BeCdSe2 (space group #26) by SevenNet-l3i5 (machine-learned potential) (remark: without LO-TO splitting) -> highest phonon wavenumber at q = 0 (without LO–TO splitting) 523 1/cm
WMnNi2 (space group I4/mmm) by PBEsol (remark: without LO-TO splitting) -> highest phonon wavenumber at q = 0 (without LO–TO splitting) 263 1/cm
Bi2Sb2STe5 (space group #10) by rVV10 (remark: without LO-TO splitting) -> highest phonon wavenumber at q = 0 (without LO–TO splitting) 153 1/cm
V2MoAu (space group P4/mmm) by PBEsol (remark: without LO-TO splitting) -> highest phonon wavenumber at q = 0 (without LO–TO splitting) 281 1/cm
Ag2SiSe3 (space group #14) by PET-OMat-S (machine-learned potential) (remark: without LO-TO splitting) -> highest phonon wavenumber at q = 0 (without LO–TO splitting) 438 1/cm
RbAgHgTe2 (space group #12) by PET-OMAD-S (machine-learned potential) (remark: without LO-TO splitting) -> highest phonon wavenumber at q = 0 (without LO–TO splitting) 148 1/cm
HfPt3Pd4 (space group Immm) by SevenNet-l3i5 (machine-learned potential) (remark: without LO-TO splitting) -> highest phonon wavenumber at q = 0 (without LO–TO splitting) 178 1/cm
SiAsS (space group #2) by MACE-MPA-0+D3(BJ) (machine-learned potential) (remark: without LO-TO splitting) -> highest phonon wavenumber at q = 0 (without LO–TO splitting) 450 1/cm
CrRh (space group P4/mmm) by PBEsol (remark: without LO-TO splitting) -> highest phonon wavenumber at q = 0 (without LO–TO splitting) 199 1/cm
Mg6Rh2Pd (space group #164) by PET-OMAD-S (machine-learned potential) (remark: without LO-TO splitting) -> highest phonon wavenumber at q = 0 (without LO–TO splitting) 331 1/cm
CoNi4Cu (space group #123) by EAM (force field) (remark: without LO-TO splitting) -> highest phonon wavenumber at q = 0 (without LO–TO splitting) 314 1/cm
CsCo3O6 (space group #12) by SevenNet-l3i5 (machine-learned potential) (remark: without LO-TO splitting) -> highest phonon wavenumber at q = 0 (without LO–TO splitting) 594 1/cm
ScZrCu4Ga2 (space group #187) by PET-MAD-S 1.6 (machine-learned potential) (remark: without LO-TO splitting) -> highest phonon wavenumber at q = 0 (without LO–TO splitting) 241 1/cm
WFe2Al (space group #123) by SevenNet-0 (machine-learned potential) (remark: without LO-TO splitting) -> highest phonon wavenumber at q = 0 (without LO–TO splitting) 337 1/cm
CaIrGa3 (space group #107) by PET-MAD-S 1.6 (machine-learned potential) (remark: without LO-TO splitting) -> highest phonon wavenumber at q = 0 (without LO–TO splitting) 236 1/cm
Ta5Ru (space group #12) by MACE-MPA-0 (machine-learned potential) (remark: without LO-TO splitting) -> highest phonon wavenumber at q = 0 (without LO–TO splitting) 184 1/cm
PdAuSnBi (space group #156) by PBEsol (remark: without LO-TO splitting) -> highest phonon wavenumber at q = 0 (without LO–TO splitting) 178 1/cm
Cs2KRhCl6 (space group #225) by MACE-MPA-0 (machine-learned potential) (remark: without LO-TO splitting) -> highest phonon wavenumber at q = 0 (without LO–TO splitting) 295 1/cm
HfV6Sn6 (space group #191) by PBEsol (remark: without LO-TO splitting) -> highest phonon wavenumber at q = 0 (without LO–TO splitting) 312 1/cm
BeHgS2 (space group #122) by PBEsol (remark: without LO-TO splitting) -> highest phonon wavenumber at q = 0 (without LO–TO splitting) 536 1/cm
CsVSe2 (space group C2/c) by SevenNet-l3i5 (machine-learned potential) (remark: without LO-TO splitting) -> highest phonon wavenumber at q = 0 (without LO–TO splitting) 321 1/cm
Mg2CdN2 (space group #139) by PBEsol (remark: without LO-TO splitting) -> highest phonon wavenumber at q = 0 (without LO–TO splitting) 615 1/cm
BaIr2 (space group #212) by PBEsol (remark: without LO-TO splitting) -> highest phonon wavenumber at q = 0 (without LO–TO splitting) 238 1/cm
Ti2Pd5 (space group C2/c) by MEAM (force field) (remark: without LO-TO splitting) -> highest phonon wavenumber at q = 0 (without LO–TO splitting) 291 1/cm
Ti2PdN (space group #166) by MACE-MPA-0 (machine-learned potential) (remark: without LO-TO splitting) -> highest phonon wavenumber at q = 0 (without LO–TO splitting) 463 1/cm
Hf2CrB6 (space group #191) by SevenNet-0 (machine-learned potential) (remark: without LO-TO splitting) -> highest phonon wavenumber at q = 0 (without LO–TO splitting) 983 1/cm
Zr2CoGa (space group #11) by PET-OMat-S (machine-learned potential) (remark: doubtful: it relaxed to a cell whose proportions differ from the given one's by over 8%; without LO-TO splitting) -> highest phonon wavenumber at q = 0 (without LO–TO splitting) 225 1/cm
SrPdRuGe2 (space group #119) by PET-MAD-S 1.6 (machine-learned potential) (remark: without LO-TO splitting) -> highest phonon wavenumber at q = 0 (without LO–TO splitting) 250 1/cm
ZrPtSSe3 (space group #8) by rVV10 (remark: without LO-TO splitting) -> highest phonon wavenumber at q = 0 (without LO–TO splitting) 359 1/cm
Mg2Zn2Al (space group P4/mbm) by PBEsol (remark: without LO-TO splitting) -> highest phonon wavenumber at q = 0 (without LO–TO splitting) 282 1/cm
Ca2YGa6 (space group P6/mmm) by PBEsol (remark: without LO-TO splitting) -> highest phonon wavenumber at q = 0 (without LO–TO splitting) 243 1/cm
Sb2SSeI2 (space group #6) by rVV10 (remark: without LO-TO splitting) -> highest phonon wavenumber at q = 0 (without LO–TO splitting) 255 1/cm